Simulation summary

formula	system	method	remark	result
β-Si3N4(0001) with 6.0 NH2 and 6.0 NH per nm²	band of the antisymmetric deformation of SiH3 bonded to N (2 modes per cell) at the reacting site after the step N-H* + SiH3(NiPr2) → N-SiH3* + HNiPr2, 1.5 nm² cell	PBEsol	not checked against measurements; the product may have lower forms	infrared intensity (per cell, field normal to the surface) 30 km/mol
4H-SiC(0001) surface functionalized with one OH at each top-layer Si site	Hf atom (bonded to 4 Br, and to 3 O of the surface) of intact adsorbed HfBr4, coverage 1.02 per nm²	r²SCAN ΔSCF on r²SCAN+rVV10 geometries	its lab check passed, but had no case like this; an idealized termination; its calibration, in a metal, may not carry over; less sure for a transition metal in a compound	core-level Hf 4f7/2 binding energy (from the vacuum level of the adsorbate-free surface, calibrated to one measured line) 21.79 eV
the gas-phase dissociative electron attachment e⁻ + CH2(SiMe3)2 → (CH3)3SiCH2Si(CH2)(CH3)2 + H⁻	parent molecule: bis(trimethylsilyl)methane	r²SCAN-D4//ωB97X-D3(BJ)	not checked against measurements	thermochemical threshold energy at 0 K 3.41 eV
low-density a-InGaZnO4 model with ρ = 4.75 g·cm⁻³	O atom (bonded to 2 In and 1 Ga; 2.80 Å from the defect) at an O vacancy (charge 0; the missing O was bonded to 2 In and 1 Zn; nearest metals Zn at 1.6 Å, In at 1.9 Å, In at 2.5 Å, Ga at 3.0 Å and Ga at 3.5 Å)	HSE06 on r²SCAN geometries	such values missed their lab check; a learned potential made the glass	quadrupole coupling C_Q of ¹⁷O 6.11 MHz
one Mo atom on free-standing monolayer 1T-SnS2 with one S vacancy in the upper face	where it lands from above	r²SCAN+rVV10	-	net spin moment 2 μB
gas-phase dissociative electron attachment e⁻ + TiEtCl3 → TiEtCl2 + Cl⁻	-	ωB97M-V//ωB97X-D3(BJ)	not checked against measurements	thermochemical threshold energy at 0 K 0.49 eV
gas-phase oxygen transfer Ir(acac)(CO)2 + N2O → IrO(acac)(CO)2 + N2	acac: acetylacetonate	ωB97M-V//ωB97X-D3(BJ)	this method missed its lab check on transition metals' reaction enthalpies	reaction enthalpy at 298 K 15.5 kJ/mol; Gibbs energy of reaction at 100 °C and 1 bar 11.0 kJ/mol; Gibbs energy of reaction at 200 °C and 1 bar 9.9 kJ/mol; Gibbs energy of reaction at 300 °C and 1 bar 8.8 kJ/mol; Gibbs energy of reaction at 400 °C and 1 bar 7.6 kJ/mol
vacancy-compensated Gd-doped Pca2₁ HfO2, Gd on 12.5% of cation sites and vacancies on 3.12% of O sites	stress-free, one quasi-random Hf28Gd4O62 cell, lowest unconstrained path found for polarization reversal in 32 formula units	HSE06 on r²SCAN+rVV10 geometries	the saddle is unconfirmed; 4f levels left out	calculated band gap (at the transition state) 5.58 eV
pristine (010) facet of Pnma NiSi (smallest lattice constant b)	surface Ni atom (bonded to 6 Si; 2.0 Å below the surface's top heavy atom; one of 4 alike)	r²SCAN on r²SCAN+rVV10 geometries	the thin slab distorts; the surface is metastable, as it has a lower form	Bader charge of Ni (ground state) -0.71 e; Bader charge of Ni (with the core hole, counting its charge) -0.23 e
reaction Si(CH3)3(N(C(CH3)(NCH3))(CH3))* → Si(CH3)2(N(C(CH3)(NCH3))(CH3))* + CH3* on Ru(0001)	-	harmonic transition-state theory on optB88-vdW//rev-vdW-DF2	the same calculation in rev-vdW-DF2 missed its lab check on barriers	log10 of the forward rate constant in s⁻¹ (200 °C) 5.1; log10 of the forward rate constant in s⁻¹ (300 °C) 6.4; log10 of the forward rate constant in s⁻¹ (400 °C) 7.2; log10 of the backward rate constant in s⁻¹ (300 °C, per site at unit coverages) -2.7; log10 of the reaction probability per collision from the gas (300 °C) 0.0
the gas-phase dissociative electron attachment e⁻ + RuCpCl → RuCp + Cl⁻	-	B2GP-PLYP-D3(BJ)//ωB97X-D3(BJ)	not checked against measurements	thermochemical threshold energy at 0 K 1.50 eV
fluorine incorporated in place of oxygen in an amorphous oxide of In, Ga and Zn in the atomic ratio 1:1:4	at an O site originally bonded to Ga at 1.85 Å, Ga at 1.85 Å, Zn at 1.92 Å	HSE06	a learned potential made the glass; not checked against measurements; one site in one model	reaction energy of filling the O vacancy (negative if favourable) (from ½F2, charge 0 when empty and +1 when filled, Fermi level at the conduction band minimum) -4.40 eV; reaction energy of filling the O vacancy (negative if favourable) (from ½F2, charge +2 when empty and +1 when filled, Fermi level at the conduction band minimum) -4.69 eV
oxygen-doped wurtzite Al0.67Sc0.33N (6.25% of the anion sites) with 2.08% compensating cation vacancies	stress-free, one quasi-random Al31Sc16N45O3 cell, single domain	LDA	not checked against measurements	elastic constant C11 295 GPa; elastic constant C12 153 GPa; elastic constant C13 131 GPa; elastic constant C33 183 GPa; elastic constant C44 97 GPa
am-Ga2O3	O atom (bonded to 3 Ga at 1.91 to 1.95 Å), defect-free, quenched sample 2	LAK on r²SCAN geometries	such values missed their lab check; a learned potential made the glass	quadrupole coupling C_Q of ¹⁷O 4.68 MHz
silicon	vanadium interstitial defect, in the lowest form on its migration path	r2SCAN	this method missed its lab check	isotropic principal value of the elastic dipole (positive if it expands the crystal) (charge +2, Fermi level at the valence band top) 4.6 eV
CH3C(CH3)CH3* → CH3C(CH2)CH3* + H* on the Al-terminated RuAl(100) surface	-	RPBE//rev-vdW-DF2	-	activation barrier from the adsorbed reactant 1.37 eV